Computed values

* Si(100)(2×1)-H, one H atop each dimer atom, etch step (*Si)SiCl3 + Cl(g) → *Si• + SiCl4(g) (Cl• breaking the last Si-Si back bond; once the site has reacted with 2 HCl), 1.18 nm² cell: RPBE//r²SCAN+rVV10 (remark: r2SCAN+rVV10 missed its lab check on barriers; a barrierless path may exist; its electronic state is in doubt; semilocal DFT tends to lower or remove radicals' barriers; the saddle covers only a later part of the step) activation energy from the initial state 0.00 eV, maximum energy climb along the path through desorption, from any state to a later one 0.00 eV
* α-cristobalite SiO2(101) with 4.9 single silanols per nm², etch step (*O)3Si(OCH3) + H2O(g) → (*O)3Si(OH) + CH3OH(g) (H2O replacing OCH3), 1.63 nm² cell: RPBE//r²SCAN+rVV10 (remark: r2SCAN+rVV10 missed its lab check on barriers) E_a (from the adsorbed state) 1.79 eV, TS energy relative to isolated reactants 1.43 eV, E(TS) − E(adsorbed products) 1.77 eV
* β-Si3N4(0001) with a NH2 coverage of 6.0 nm⁻² and a NH coverage of 6.0 nm⁻², etch step (*N)2(*NH)Si(NH2) + SF4(g) → (*N)2(*NH)SiF + SF3(NH2)(g) (SF4 replacing NH2), 1.50 nm² cell: r²SCAN+rVV10 (remark: this method missed its lab check on barriers) E_a from the adsorbed state 1.36 eV, transition state energy with respect to the separated reactants 0.69 eV, reverse reaction barrier with the products still adsorbed 2.96 eV
* otherwise clean Si(001)-2×1, with one Ge atom in the nearest like top site that isn't bonded to the site, reaction SiH2Cl* → SiHCl* + H* (decomposition of an adsorbed fragment; the group's H moves to a surface Si atom that is three or more bonds from its site, and its Si atom bonds to a surface Ge atom that is two bonds from its site) at the two atoms of one dimer (Si-SiH2Cl and Si-Cl), 2.36 nm² cell: rev-vdW-DF2//r²SCAN+rVV10 (remark: r2SCAN+rVV10 missed its lab check on barriers; a bare dimer is flat rather than buckled in some state; a spin crossing wasn't calculated; a structure isn't fully relaxed) E_a 0.98 eV, reverse activation energy 1.10 eV
* α-phase AlF3(11-20), ligand transfer F* + Si(CH3)4 → CH3* + SiF(CH3)3, which hands CH3 to a top Al atom (originally bonded to 5 F), 1.39 nm² cell: rev-vdW-DF2//r²SCAN+rVV10 (remark: r2SCAN+rVV10 missed its lab check on barriers) E_a from the adsorbed state 1.07 eV, transition state energy with respect to the separated reactants 0.56 eV, reverse reaction barrier with the products still adsorbed 1.05 eV, maximum energy climb along the path through desorption, from any state to a later one 1.07 eV